Crystal  Space group  Method  Minimum optical phonon frequency ω_min at the Γ point (imaginary modes negative) [1/cm]  λep  Average distance an electron travels between collisions at 300 K [nm]
CdZr3N  Pmmm  DFT (PBEsol)  91.18  0.388  4.671